Simulation summary

[r²SCAN] diamond (carbon), substitutional magnesium impurity: (+1/0) CTL above the VBM = 0.88 eV, (0/−1) CTL above the VBM = 1.68 eV, (−1/−2) CTL above the VBM = 2.50 eV
[r2SCAN with HSE06 band edges] Ge5Si11 (space group P1, no. 1), substitutional antimony impurity at the germanium site, 1a site at (0.49, 0.43, 0.69) (remark: further charges may be stable): (+1/0) CTL above the VBM = 1.05 eV, (+1/0) CTL below the CBM = 0.02 eV
[PBE0] cubic scandium oxide, complex formed by a substitutional fluorine impurity at the oxygen site and a scandium vacancy (remark: the host may rearrange around F_O–v_Sc(+1)): (+1/−2) CTL above the VBM = 1.97 eV
[r2SCAN with HSE06 band edges] defect chalcopyrite zinc aluminum selenide, zinc vacancy: (−1/−2) CTL above the VBM = 1.49 eV, (−1/−2) CTL below the CBM = 1.81 eV